formula; symmetry; case; theory; computed smallest direct gap [eV]
Li2HfWO6; R3; -4.5% uniaxial strain along [0001]; DFT-PBE; 3.249
Sn3S5Se; P3m1; -; DFT-HSE06; 1.984